DFT results

- (2×1)-reconstructed silicon (100) surface with one bromine atom bonded to each dimer atom, one impact of a neutral 25 eV He atom, incident along the surface normal, aim point 0.1 Å from the topmost Si, trajectory 0.77 Å from Br (2.1 Å above the top) and 0.10 Å from a top Si, T = 0 K, at peak force on the projectile: r²SCAN molecular dynamics (remark: the slab is thin for this impact; one trajectory, not a mean) signed depth of the projectile from the uppermost host atom (positive downward) -2.77 Å